When CdPb3SSe3 (Imm2) (Imm2 order with 50% unlike pairs) is calculated with PBEsol, the median photon energy hν for optical transitions is 2.516 eV and the ΔE relative to the Amm2 configuration is 9.559 meV atom⁻¹.
We ran mTASK on Sr₂BaAsPO₈ (R3m) and found that its median photon energy hν for optical transitions is 14.05 eV.
We ran r2SCAN on BaHfAs2O8 (P-3m1) (on the lattice of BaHfP2O8) and found that its median photon energy hν for optical transitions is 10.76 eV.
When Sr₂SH₂ (P-3m1) (under +4.5% shear between [1-100] and [0001]) is calculated with PBEsol, the median photon energy hν for optical transitions is 6.341 eV, the E(ε) − E(0) is 4.161 meV atom⁻¹ and the τ_shear is 1.452 GPa.